Simulation summary

Li₂BaCaP₂ (No. 164) by r2SCAN shifted to the HSE06 gap => long-wavelength limit of the optical refractive index n_∞ 2.72, high-frequency dielectric constant 7.40, refractive index at a wavelength of 589 nm 3.21, long-wavelength Δn 0.202, Δn(589 nm) 0.390, E_onset (direct absorption, α = 1/μm) 1.76 eV
Zr₅Se₈ (No. 8) by r2SCAN+rVV10 => density of states at the Fermi energy 0.45 per eV per atom
RaLaZnRuO₆ (No. 8) by DFT (r2SCAN) => magnitude of m_s(Ru) with SOC 1.50 μB, magnitude of m_s(O) with SOC 0.12 μB
NbI5 (P-1) by hybrid DFT (HSE06) => theoretical minimum direct band gap 1.41 eV, theoretical SOC-corrected band gap 0.99 eV, theoretical lowest direct bandgap including spin-orbit interaction 1.11 eV [measured: NbI5 (phase not stated): band gap = 1.0 eV]
Ba₃Zn₂Ga₂ (No. 12) by DFT (r2SCAN) => density of states at the Fermi energy 0.78 per eV per atom
ReBr₃ (No. 166) by r2SCAN+rVV10 => bulk modulus B_0 15 GPa
GeSeF (C2/m) by r2SCAN+rVV10 => density-of-states mass of conduction electrons 2.0 m_0, effective density of states at the conduction band edge at 300 K 7.1e+19 cm⁻³, gap to the next-higher conduction band 1.31 eV, hole mass 0.87 m_0, m*_DOS,h 1.1 m_0, effective density of states in the valence band at 300 K 2.8e+19 cm⁻³
MnAt₂ (No. 164) by r2SCAN+rVV10 => in-plane (ab) hole effective mass 0.92 m_0, m_h* along c 1.4 m_0
MgTaNbO6 (P21212) by r2SCAN + SOC => VB spin splitting 0.00 meV, spin-orbit-induced spin splitting in the conduction band 0.00 meV
CdSnSb₂ (No. 122) by r2SCAN+rVV10 => cadmium 4d density of states at the Fermi energy per eV per cadmium atom 0.00, tin 5s density of states at the Fermi energy per eV per tin atom 0.00, tin 5p density of states at the Fermi energy per eV per tin atom 0.00, antimony 5s density of states at the Fermi energy per eV per antimony atom 0.00, antimony 5p density of states at the Fermi energy per eV per antimony atom 0.002
IrPtBi₄ (No. 10) by r2SCAN+rVV10 => ħω_p 6.61 eV, root-mean-square Fermi velocity 8.71 ×10⁵ m/s, ρλ 10.4 ×10⁻¹⁶ Ω m², ω_p,min 5.90 eV, maximum plasma frequency 7.17 eV, ρλ along the most favorable axis 9.02 ×10⁻¹⁶ Ω m²
Ag₄Au₄Sn (No. 139) by DFT (r2SCAN) => mean atomic volume 18.0 Å³/atom